| Formula | Case | Theory | Remark | Surface segregation energy from a substitutional site in bulk Mo, solute at its most stable site on either fracture surface (negative if bound) [eV] |
|---|---|---|---|---|
| Sb solute at the Σ5(310)[001] STGB in bcc Mo | 1 solute atom per 0.78 nm² | r²SCAN | not checked against measurements | -3.44 |